{"formula": "C18H36La2O18S6(01-1) surface", "sg": "P-1", "case": "terminated by H (out of CH2) over O, H (out of H2S), half a layer of H, HS (out of H2S), CH (out of CH2) and CO, from the bulk band edges", "xc": "hybrid DFT (HSE06)", "ionization potential (IP) [eV]": 6.00}
{"formula": "scheelite CaWO4(101) surface", "case": "terminated by CaO over O, from the bulk band edges", "xc": "DFT (r2SCAN)", "ionization potential (IP) [eV]": 6.42}